DFT results

When a neutral Sn vacancy ($\mathrm{V_{Sn}}$) in SnPdSc in P-62c (36-atom cell) is calculated with HSE03, the density of states within about 0.4 eV of the Fermi level is 0.410 states/eV per atom. When CuWTi$_{2}$ in P4/mmm is calculated with r2SCAN+D3(BJ)-ATM, the density of states within about 0.4 eV of the Fermi level is 0.938 states/eV per atom.